GGA-PBEsol run on LiAuP2 [Cc] finished: heat of formation = -0.37 eV atom⁻¹
PET-OMAD-S (machine-learned potential) run on Ta4VW [#47], 1 + 1 superlattice finished: heat of formation = -0.02 eV atom⁻¹
MACE-MPA-0 (machine-learned potential) run on PdPbS [#29] (remark: doubtful: it relaxed to a cell whose proportions differ from the given one's by over 8%) finished: V/N = 21.4 Å3/atom
HSE06 run on BaCaCuZn4Ge3 [#25], 1 + 1 superlattice finished: DOS near EF (about ±0.4 eV) = 0.276 states/eV per atom
GLLB-SC run on PbSnSSe [#8] finished: computed Eg = 1.49 eV
GGA-PBEsol run on VCoIrSi3 [#160], 2 + 2 superlattice finished: V/N = 14.1 Å3/atom
PET-OMat-S (machine-learned potential) run on Na2Cu2BrClI2 [P3m1], 1 + 1 superlattice finished: heat of formation = -0.96 eV atom⁻¹
EAM (force field) run on MoFePt2 [#123] finished: C44 = 70.18 GPa, maximum phonon frequency at Γ (simulation cell) = 213.7 cm⁻¹, Poisson's ratio (Hill) = 0.388, polycrystalline P-wave velocity = 4.106 km s⁻¹, polycrystalline shear wave velocity = 1.757 km s⁻¹, θD from elastic constants = 243.7 K
HSE06 run on BaScN3 [Pm-3m] finished: V/N = 15.6 Å3/atom
GGA-PBEsol run on Hf2Zr3Rh [R-3m] finished: heat of formation = -0.21 eV atom⁻¹
SCAN+rVV10 run on Nb2Al3Pt3 [#47], 1 + 1 superlattice finished: computed Eg = 0.00 eV
GGA-PBEsol run on LaCeCu2Si2 [P-6m2], 2 + 2 superlattice finished: B0 = 92 GPa
GGA-PBEsol run on BaEuZn4Si3Ge [#38], 1 + 1 superlattice finished: V/N = 19.0 Å3/atom
rVV10 run on TaNbS4 [P3m1], 4 + 4 superlattice finished: heat of formation = -1.16 eV atom⁻¹
MS2 run on HfTiGe2O8 [#82], 1 + 1 superlattice (remark: doubtful) finished: electron effective mass = 6.96 mₑ
r2SCAN-L run on NbSe2 [#166] (remark: doubtful: it includes the strain energy of another functional's geometry) finished: heat of formation = -0.90 eV atom⁻¹